Simulation summary

| Compound | Space group | Case | Method | Remark | Result |
|---|---|---|---|---|---|
| barium zirconium titanium oxide Ba3ZrTi2O9 | Cmmm, No. 65 | under uniaxial strain of +1.6% in the [100] direction | PBE | - | first-shell O bond distance (max.) 2.139 Å; average lateral strain -0.352 % |
| titanium(IV) oxide-II | - | under uniaxial strain of +1% in the [010] direction | PBEsol | - | first-shell O bond distance (max.) 2.095 Å; average lateral strain -0.306 % |
| YPS | P21/m, No. 11 | under uniaxial strain of +1% in the [100] direction | PBEsol | - | first-shell O bond distance (max.) 1.691 Å; average lateral strain -0.299 % |
| SrMnO3 | C2221 | -1.5% biaxial strain in the (001) plane | PBEsol | not the ground state | first-shell O bond distance (max.) 1.947 Å; strain perpendicular to the (001) plane 0.810 % |
| potassium bismuth hafnium oxide KBiHf2O6 | Pmm2, No. 25 | - | PBEsol | - | first-shell O bond distance (max.) 2.709 Å |
| Ge3SiO8 | P2/m, No. 10 | (010) biaxial strain, ε = +0.8% | PBEsol | - | first-shell O bond distance (max.) 1.947 Å; strain perpendicular to the (010) plane -0.471 % |
| SnGeSi2O8 | Imm2, No. 44 | (010) biaxial strain, ε = -1% | PBEsol | - | first-shell O bond distance (max.) 2.006 Å; strain perpendicular to the (010) plane 0.342 % |
| GeSi2O6 | C222, No. 21 | (100) biaxial strain, ε = +2% | PBEsol | - | first-shell O bond distance (max.) 1.739 Å; strain perpendicular to the (100) plane -1.947 % |
| magnesium zinc oxide Mg3ZnO4 | Pmm2, No. 25 | (010) biaxial strain, ε = -0.75% | PBEsol | - | first-shell O bond distance (max.) 2.128 Å; strain perpendicular to the (010) plane 0.564 % |
| CsCuO2 | Cmcm | -1.5% biaxial strain in the (001) plane | PBEsol | - | first-shell O bond distance (max.) 1.827 Å; strain perpendicular to the (001) plane 0.391 % |
| sodium strontium tantalum oxide NaSrTa2O6 | Cmmm, No. 65 | (001) biaxial strain, ε = -1% | LDA | - | first-shell O bond distance (max.) 2.002 Å; strain perpendicular to the (001) plane 0.494 % |
| monoclinic HfO2 | P21/c | -2.4% biaxial strain in the (001) plane | PBEsol | - | first-shell O bond distance (max.) 2.243 Å; strain perpendicular to the (001) plane 2.439 % |
| TaLa2SbO8 | Cm, No. 8 | (010) biaxial strain, ε = -1% | PBEsol | - | first-shell O bond distance (max.) 2.084 Å; strain perpendicular to the (010) plane 0.516 % |
| titanium vanadium niobium oxide TiV2NbO8 | Cmmm, No. 65 | under uniaxial strain of -1% in the [100] direction | PBE | - | first-shell O bond distance (max.) 2.013 Å; average lateral strain 0.143 % |
| lanthanum scandium aluminum oxide LaScAl2O6 | Imm2, No. 44 | under an applied pressure of 4.5 GPa | PBEsol | - | first-shell O bond distance (max.) 2.128 Å; relative volume change -2.134 % |
| SnGeO4 | P2/c, No. 13 | (100) biaxial strain, ε = -3.6% | r²SCAN | - | first-shell O bond distance (max.) 2.119 Å; strain perpendicular to the (100) plane 3.502 % |